Task: estimate the r2SCAN meta-GGA result for tetragonal Sr₄F₉ (I4/mmm).
Answer: band gap pressure coefficient -2.9 meV/GPa, calculated hydrostatic deformation potential of the gap (dE_g/dlnV) 0.21 eV, calculated volume deformation potential of the minimum direct band gap 0.06 eV, logarithmic volume derivative of the magnetic moment 0.04 and hydrostatic bulk modulus 73.9 GPa

Q: What does r2SCAN meta-GGA give for lindgrenite (Cu₃Mo₂O₈(OH)₂)?
A: The band gap pressure coefficient is -36.2 meV/GPa, the calculated hydrostatic deformation potential of the gap (dE_g/dlnV) is 1.83 eV, the calculated volume deformation potential of the minimum direct band gap is 1.71 eV, the logarithmic volume derivative of the magnetic moment is 0.08 and the hydrostatic bulk modulus is 50.6 GPa.

Task: estimate the r2SCAN+rVV10 result for triclinic C₁₂H₂₆N₂O₁₀ (P1̄).
Answer: band gap pressure coefficient -36.0 meV/GPa, calculated hydrostatic deformation potential of the gap (dE_g/dlnV) 0.55 eV, calculated volume deformation potential of the minimum direct band gap 0.44 eV and hydrostatic bulk modulus 15.4 GPa

Q: What does r2SCAN+rVV10 give for tetragonal InSnO₂F (P4mm)?
A: The band gap pressure coefficient is 23.0 meV/GPa, the calculated hydrostatic deformation potential of the gap (dE_g/dlnV) is -1.40 eV, the calculated volume deformation potential of the minimum direct band gap is 1.11 eV and the hydrostatic bulk modulus is 61.0 GPa.

Q: What does r2SCAN+rVV10 give for trigonal Sr₂CaSe₃ (P3̄m1)?
A: The band gap pressure coefficient is -45.2 meV/GPa, the calculated hydrostatic deformation potential of the gap (dE_g/dlnV) is 2.21 eV, the calculated volume deformation potential of the minimum direct band gap is 1.70 eV and the hydrostatic bulk modulus is 48.9 GPa.

Q: What does r2SCAN meta-GGA give for NbRhSn half-Heusler?
A: The band gap pressure coefficient is 1.0 meV/GPa, the calculated hydrostatic deformation potential of the gap (dE_g/dlnV) is -0.17 eV, the calculated volume deformation potential of the minimum direct band gap is -0.10 eV and the hydrostatic bulk modulus is 170 GPa.

Task: estimate the r2SCAN+rVV10 result for triclinic C₂₀H₁₂Cl₄N₂O₂ (P1̄).
Answer: band gap pressure coefficient -113 meV/GPa, calculated hydrostatic deformation potential of the gap (dE_g/dlnV) 1.39 eV, calculated volume deformation potential of the minimum direct band gap 1.37 eV and hydrostatic bulk modulus 12.3 GPa

Task: estimate the r2SCAN meta-GGA result for monoclinic Na₃SbO₄ (P2/c).
Answer: band gap pressure coefficient 61.1 meV/GPa, calculated hydrostatic deformation potential of the gap (dE_g/dlnV) -4.72 eV, calculated volume deformation potential of the minimum direct band gap -4.72 eV and hydrostatic bulk modulus 77.2 GPa

Task: estimate the r2SCAN+U result for trigonal LaCrWO₆ (P3̄1c).
Answer: band gap pressure coefficient -8.7 meV/GPa, calculated hydrostatic deformation potential of the gap (dE_g/dlnV) 1.25 eV, calculated volume deformation potential of the minimum direct band gap 1.78 eV, logarithmic volume derivative of the magnetic moment 0.11 and hydrostatic bulk modulus 144 GPa

Q: What does r2SCAN+U give for MgV4O10 (Amm2)?
A: The band gap pressure coefficient is -10.9 meV/GPa, the calculated hydrostatic deformation potential of the gap (dE_g/dlnV) is 0.77 eV, the calculated volume deformation potential of the minimum direct band gap is 0.78 eV, the logarithmic volume derivative of the magnetic moment is 0.24 and the hydrostatic bulk modulus is 70.4 GPa.

Task: estimate the r2SCAN meta-GGA result for CaGeO₃ wollastonite (P1̄).
Answer: band gap pressure coefficient 35.7 meV/GPa, calculated hydrostatic deformation potential of the gap (dE_g/dlnV) -3.08 eV, calculated volume deformation potential of the minimum direct band gap -3.63 eV and hydrostatic bulk modulus 86.3 GPa
Measurements on CaGeO3 (P-1) find a bulk modulus of 82 GPa (wollastonite).

Task: estimate the r2SCAN+U result for SrNi4O8 (R-3m).
Answer: band gap pressure coefficient -13.9 meV/GPa, calculated hydrostatic deformation potential of the gap (dE_g/dlnV) 1.35 eV, calculated volume deformation potential of the minimum direct band gap 1.35 eV, logarithmic volume derivative of the magnetic moment -0.13 and hydrostatic bulk modulus 96.6 GPa

Q: What does r2SCAN+rVV10 give for orthorhombic CsLuCdTe₃ (Cmcm)?
A: The band gap pressure coefficient is -83.6 meV/GPa, the calculated hydrostatic deformation potential of the gap (dE_g/dlnV) is 1.80 eV, the calculated volume deformation potential of the minimum direct band gap is 0.91 eV and the hydrostatic bulk modulus is 21.6 GPa.

Q: What does r2SCAN+rVV10 give for CsDySiS4 (P212121) (remark: 4f levels left out)?
A: The band gap pressure coefficient is -33.4 meV/GPa, the calculated hydrostatic deformation potential of the gap (dE_g/dlnV) is 0.95 eV, the calculated volume deformation potential of the minimum direct band gap is 1.00 eV and the hydrostatic bulk modulus is 28.4 GPa.

Q: What does r2SCAN meta-GGA give for tetragonal Bi₂CdO₄ (I4₁/amd)?
A: The band gap pressure coefficient is -72.3 meV/GPa, the calculated hydrostatic deformation potential of the gap (dE_g/dlnV) is 2.36 eV, the calculated volume deformation potential of the minimum direct band gap is 2.24 eV and the hydrostatic bulk modulus is 32.7 GPa.

Q: What does r2SCAN+U give for Mg4MnO5 (C2/m)?
A: The band gap pressure coefficient is 29.3 meV/GPa, the calculated hydrostatic deformation potential of the gap (dE_g/dlnV) is -4.82 eV, the calculated volume deformation potential of the minimum direct band gap is -5.10 eV, the logarithmic volume derivative of the magnetic moment is 0.07 and the hydrostatic bulk modulus is 165 GPa.